Computed values

MS-B86bl gives Te2SeO7 (space group Pmn21) a calculated band-gap energy of 3.39 eV.

v2-sregTM gives Ti2Co3Ir (space group Pmn21) an average DOS within approximately ±0.4 eV of the Fermi level of 0.907 states/eV per atom.

r²SCAN+SOC predicts that Nb$_{3}$Mo$_{2}$Ru (space group Cmmm) (remark: doubtful: it includes the strain energy of another functional's geometry) has an E$_{form}$ of -0.24 eV/atom.

SevenNet-0 (machine-learned potential) predicts that Sc$_{6}$IrRh$_{3}$Sn$_{2}$ (space group I4mm) has a volume of 19.0 Å³/atom.

r²SCAN gives Y$_{3}$BiMo$_{4}$N$_{12}$ (space group C2) a calculated band-gap energy of 1.71 eV.

LAK gives the (100) surface of LaBS3 (space group P21/m) (15.1 Å film) a valence band maximum below the vacuum level of 5.93 eV.

r²SCAN+SOC predicts that a (110)-oriented surface of CdS (cadmium monosulfide) (space group P4$_{2}$/mnm) (17.5 Å thick layer) (remark: doubtful: it includes the strain energy of another functional's geometry) has a surface energy γ of 1.17 J m⁻².

r²SCAN+rVV10 gives MnPdO$_{4}$ (space group P2$_{1}$/c) a maximum spin magnetic moment on a single atom of 2.518 Bohr magnetons.

PBEsol+D3 predicts that substitutional As on the P site (As$_\text{P}$) (4-fold site) in Sr$_{2}$Zn$_{2}$P$_{3}$ (space group P-1) (1 of 12 replaced) (remark: doubtful: it includes the strain energy of another functional's geometry) has a substitution energy E$_{sub}$ of 0.16 eV.

r²SCAN+SOC predicts that Pd$_{2}$AuBi$_{4}$ (space group R-3m) (remark: doubtful: it includes the strain energy of another functional's geometry) has an E$_{form}$ of -0.13 eV/atom.

PET-OMAD-S (machine-learned potential) predicts that a (100)-oriented surface of LaTi$_{2}$Rh$_{2}$ (space group I4/mmm) (6.4 Å thick layer) has a surface energy γ of 1.56 J m⁻².

vdW-DF2 predicts that substitutional Se on the S site (Se$_\text{S}$) (next to 2 Ti and 1 Zr) in ordered Zr$_{0.5}$Ti$_{0.5}$S$_{2}$ (space group C2/m) (1 of 24 replaced) has a calculated largest E$_{g}$ near the Fermi energy of 0.353 eV and a calculated energy gap between occupied and unoccupied states of 0.353 eV.

PBEsol predicts that a (10-10) film of GdLa2O3 (about 9 Å thick (on the ordered crystal's own axes), with Y for the outermost La) has a net spin moment of 1.21 Bohr magnetons per atom.

HSE06+D3(BJ) gives a neutral vacant Te site (Va$_\text{Te}$) (site 1 of 2) in ordered PtS$_{0.4}$Se$_{1.2}$Te$_{0.4}$ (space group Cm) (supercell size: 30 atoms) an average DOS within approximately ±0.4 eV of the Fermi level of 0.220 states/eV per atom.

r²SCAN predicts that Ge substituting for In in Sc3InGaN5 (space group R3m) (1 in 4) has a cell length a of 3.167 Å, a lattice constant c of 38.52 Å, an average distance from the dopant site to its 6 nearest neighbors of 2.149 Å and a volumetric strain based on volume per atom of -0.799 %.

PBEsol+DMFT gives CuMgO2 (space group Cmme, no. 67) a largest persistent d-electron local moment in the paramagnet of 0.869 Bohr magnetons and a maximum equal-time d-shell moment of 0.939 Bohr magnetons.

r²SCAN gives a (010)-oriented surface of SrH$_{2}$PbO$_{2}$Br$_{2}$ (space group Cm) (4.0 Å thick layer) a valence band maximum below the vacuum level of 6.00 eV.

HISS predicts that In substituting for Sn in MgCd3Sn2O8 (space group Imm2) (1 in 4) has a calculated largest E$_{g}$ near the Fermi energy of 2.403 eV, a calculated energy gap between occupied and unoccupied states of 0.000 eV, a total spin magnetic moment of the cell of 1 Bohr magnetons and a maximum spin magnetic moment on a single atom of 0.238 Bohr magnetons.

SG4 predicts that a (100)-oriented surface of ordered Hf$_{0.4}$Zr$_{0.6}$C (space group C2/m) (19.0 Å thick layer) has an E$_{vac}$ − E$_{F}$ of 3.51 eV.

r²SCAN predicts that a neutral vacant Ti site (Va$_\text{Ti}$) (site 3 of 3) in HfTi$_{3}$VN$_{5}$ (space group Cm) (supercell size: 30 atoms) has an average outward breathing displacement of the defect's nearest neighbours of 0.083 Å and a largest displacement of a host atom of 0.202 Å.

r²SCAN+D3(BJ) gives Fe substituting for Tc in TcCl3 (space group R-3m) (1 in 6) (remark: doubtful: the cells may be in different spin or electronic states, so their differences needn't come from the stated change) a maximum spin magnetic moment on a single atom of 3.314 Bohr magnetons.

r²SCAN predicts that Pt substituting for Ti in TiRh3 (space group Pm-3m) (1 in 8) has a cell length a of 3.828 Å, an average distance from the dopant site to its 12 nearest neighbors of 2.701 Å and a volumetric strain based on volume per atom of 0.247 %.

r²SCAN gives a neutral vacant Te site (Va$_\text{Te}$) in CsLaTe$_{2}$ (space group R-3m) (28 atoms per supercell, pure elements as reference) a formation enthalpy of 4.41 eV.

HSE06 predicts that Sc substituting for Ti in L12 TiPd3 (space group Pm-3m) (11.1% Sc) (remark: doubtful: the average over energy may be far from the value at the Fermi level itself, and can even change the other way) has an average DOS within approximately ±0.4 eV of the Fermi level of 0.284 states/eV per atom.